## Si-terminated NbSi2(10-12) surface with one Si atom at 1.9 Å depth replaced by As
BEEF-vdW on rescaled rev-vdW-DF2 geometries results
remark: the same calculation in rev-vdW-DF2 missed its lab check on pure metals
substitution energy (As taken from gaseous AsH3 minus 3/2 H2, Si returned to solid Si): -0.43 eV
segregation energy (from the like site 4.1 Å deep, negative if this site is favored): -0.09 eV

## one platinum atom incorporated on the iridium sublattice of IrAl at 2.3 Å below the Al/Ir-terminated (110) face
rev-vdW-DF2 results
remark: this method missed its lab check on pure metals
substitution energy (Pt taken from solid Pt, Ir returned to solid Ir): -0.16 eV
segregation energy (from the like site 4.4 Å deep, negative if this site is favored): -0.34 eV

## Si-terminated NiSi2(111) surface with one Si atom at 4.6 Å depth replaced by Pt
BEEF-vdW on rescaled rev-vdW-DF2 geometries results
remark: the same calculation in rev-vdW-DF2 missed its lab check on pure metals
substitution energy (Pt taken from solid Pt, Si returned to solid Si): -0.61 eV

## titanium replacing one silicon atom in the topmost atomic plane of the nickel/silicon-terminated (010) surface of NiSi, axes chosen so that b < a < c
r2SCAN+rVV10 on rescaled rev-vdW-DF2 geometries results
remark: the same calculation in rev-vdW-DF2 missed its lab check on pure metals
substitution energy (Ti taken from solid Ti, Si returned to solid Si): 0.10 eV
segregation energy (from the like site 5.0 Å deep, negative if this site is favored): -0.63 eV